First-principles data

When perovskite SrTiO3 with 3 Sr replaced by Nd and 3 Ti by Al in a supercell of 8 formula units (single quasirandom supercell with P1 symmetry at zero stress) is calculated with r2SCAN+rVV10 (remark: not checked against measurements), the mean bond length of Al is 1.915 Å, the shortest bond of Al is 1.893 Å, the effective coordination number of Al is 6, the largest displacement of Al from its ideal site is 0.02 Å and the largest displacement of O from its ideal site is 0.43 Å.

When monoclinic HfO2, space group P21/c, doped with aluminum (12.5% of cation sites) and containing 3.12% compensating oxygen vacancies (+2% biaxial strain relative to the polar phase's (111) plane, lowest-energy orientation for this phase, one Hf28Al4O62 SQS cell) is calculated with r2SCAN+rVV10 (remark: the monoclinic phase is strongly distorted), the mean bond length of Al is 1.854 Å.